DFT results

At the r2SCAN+rVV10 level, La3NSe3 (Pnma) shows an electrons per atom (filled shells, Se 4p) of 4.6 and a band centre from the valence band top (filled shells, Se 4p) of -1.84 eV.